AuSn3Te4 (R3m, no. 160), neutral antisite tellurium on the tin sublattice (site 1 of 3), 32 atoms per supercell, pure elements as reference
functional: HSE06
remark: doubtful: it includes the strain energy of another functional's geometry
formation enthalpy: 1.0 eV

La3TiAl2O9 (Cmmm), neutral O vacancy (site 3 of 4), 30-atom cell, from the pure elements
functional: r2SCAN
formation enthalpy: 6.5 eV

GdSF (P4/nmm, no. 129), neutral fluorine self-interstitial, 24 atoms per supercell, pure elements as reference
functional: r2SCAN
remark: doubtful: the cell isn't fully relaxed
formation enthalpy: -0.2 eV

Sn3Ge3Si (Cm, no. 8), neutral hydrogen interstitial, 42 atoms per supercell, pure elements as reference
functional: vdW-DF3-opt1
remark: doubtful: it includes the strain energy of another functional's geometry
formation enthalpy: 0.7 eV

Ga3AlSe2S2 (P3m1), neutral Ga-on-Al antisite, 32-atom cell, from the pure elements
functional: rVV10
formation enthalpy: 0.5 eV

Ca2Pt4CuSi3 (P-4m2, no. 115), neutral antisite calcium on the silicon sublattice (4-fold site), 30 atoms per supercell, pure elements as reference
functional: r2SCAN+SOC
remark: doubtful: it includes the strain energy of another functional's geometry
formation enthalpy: 0.9 eV

ZnBi2MnO6 (R3, no. 146), neutral oxygen self-interstitial, 30 atoms per supercell, pure elements as reference
functional: PBEsol
formation enthalpy: 1.2 eV

KAg3CdC6N6 (P312, no. 149), neutral silver monovacancy, 34 atoms per supercell, pure elements as reference
functional: SevenNet-l3i5 (machine-learned potential)
formation enthalpy: 0.7 eV

Y3PtAl3Ge2 (P-62m, no. 189), neutral platinum self-interstitial, 27 atoms per supercell, pure elements as reference
functional: HSE06
remark: doubtful: it includes the strain energy of another functional's geometry
formation enthalpy: 1.6 eV

Pd2AuBi4 (R-3m, no. 166), neutral palladium monovacancy, 28 atoms per supercell, pure elements as reference
functional: HSE06
remark: doubtful: it includes the strain energy of another functional's geometry
formation enthalpy: 1.4 eV

Hg2Zn4SeTe5 (Cm, no. 8), neutral antisite tellurium on the mercury sublattice (next to 2 Se and 2 Te), 36 atoms per supercell, pure elements as reference
functional: LDA
formation enthalpy: 1.8 eV

RhSn4 (C2/m, no. 12), neutral antisite rhodium on the tin sublattice, in the rhodium-rich limit, using a cell of 30 atoms
functional: r2SCAN
remark: doubtful: the cell, or its vacuum, may be too small for this result
formation enthalpy: -0.5 eV

Ga2AlN3 (C2221), neutral H interstitial, 48-atom cell, from the pure elements
functional: OFR2
remark: doubtful: it includes the strain energy of another functional's geometry
formation enthalpy: 3.2 eV

ScGa2AlN4 (Amm2), neutral Ga-on-Al antisite, 32-atom cell, from the pure elements
functional: PBEsol
formation enthalpy: 1.6 eV

Mo4Pt3Ag (Cmm2, no. 35), neutral silver monovacancy, 32 atoms per supercell, pure elements as reference
functional: r2SCAN
formation enthalpy: 1.0 eV

ZrTi3Fe4 (P4/mmm, no. 123), neutral antisite iron on the titanium sublattice (site 3 of 3), 32 atoms per supercell, pure elements as reference
functional: PBEsol
formation enthalpy: 1.6 eV